compound  functional  remark  Si–F distance in the transition state, breaking bond [Å]  absolute value of the transition-state imaginary frequency, frozen slab [cm-1]  net QTAIM charge on the adsorbate in the transition state [e]  ZPE correction to the forward barrier [eV]
the reaction SiHF2* → SiHF* + F* on Si-terminated PtSi(011) (axes b < a < c)  rev-vdW-DF2  -  2.29  96  -0.22  -0.04
SiF<sub>3</sub>I* dissociation to SiF<sub>2</sub>I* + F* on Si-terminated RhSi(011), a MnP-type structure indexed with b < a < c  rev-vdW-DF2  further bonds break past the saddle  1.65  115  -0.21  -0.02